Calculated properties

Crystal, Symmetry, Theory, Computed electronic band gap [eV]
Y₆C₂N, C2/m, r2SCAN+D4, 0.00
TiGeO₄, P-42₁m, DFT (r2SCAN), 1.97
Sr3Al3N5, P-1, hybrid DFT (HSE06), 3.38
RbUI₆ (rubidium uranium iodide), R-3, hybrid DFT (HSE06), 1.85
Bi₈Ir₇SiO₃₂, P1, r2SCANh, 0.00
Sc₃GeTe₂, Immm, r2SCAN+rVV10, 0.00
CoIn₈Ga₇Sb₁₆ (cobalt indium gallium antimonide), I-42m, r2SCANh, 0.00
ScVO₃ (scandium vanadium oxide), Ibca, hybrid DFT (HSE06), 2.51
PbZn31O16S16, C2, r2SCANh, 1.98
Ca3PbSe4, Pmmm, G0W0 with spin-orbit coupling, 2.41
Y₄Te₃Se₄, C2/m, hybrid DFT (HSE06), 2.07
SrCo₂F₆ (strontium cobalt fluoride), P-31m, hybrid DFT (HSE06), 5.07
CuAlOSe, P4/nmm, hybrid DFT (HSE06), 0.00
Y₈Sc₂₃VO₄₈ (yttrium scandium vanadium oxide), P2, hybrid DFT (HSE06), 3.67
zircon-type YAsO4, I41/amd, hybrid DFT (HSE06), 6.14
ScSeS, P-1, hybrid DFT (HSE06), 1.94